Calculated properties

clean GaSb(110), reaction Al (adatom) + Ga (top layer) → Al (top layer) + Ga (adatom) (incorporation of an adatom), 1.58 nm² cell | HSE06-D3(BJ)//r2SCAN+rVV10 (remark: not checked against measurements) | incorporation energy (negative if favorable) -0.39 eV
adsorbate-free Si(001)-(2×1) strained biaxially by −3.0% in the surface plane, reaction N (adatom) + Si (top layer) → N (top layer) + Si (adatom) (incorporation of an adatom), lateral cell area of 2.22 nm² | RPBE//r2SCAN+rVV10 (remark: not checked against measurements) | incorporation energy (negative if favorable) -0.86 eV
clean GaAs(110), reaction N (adatom) + As (top layer) → N (top layer) + As (adatom) (incorporation of an adatom), 1.35 nm² cell | ωB97M-V//r2SCAN+rVV10 (remark: not checked against measurements; includes a rearrangement of the surface) | incorporation energy (negative if favorable) -0.95 eV
adsorbate-free InAs(110), reaction Al (adatom) + In (top layer) → Al (top layer) + In (adatom) (incorporation of an adatom), lateral cell area of 1.57 nm² | HSE06-D3(BJ)//r2SCAN+rVV10 (remark: not checked against measurements; its electronic state is in doubt) | incorporation energy (negative if favorable) -0.93 eV
adsorbate-free Si(001)-(2×1) strained biaxially by +3.0% in the surface plane, reaction Pb (adatom) + Si (top layer) → Pb (top layer) + Si (adatom) (incorporation of an adatom), lateral cell area of 2.51 nm² | r2SCAN+rVV10 (remark: not checked against measurements) | incorporation energy (negative if favorable) 0.20 eV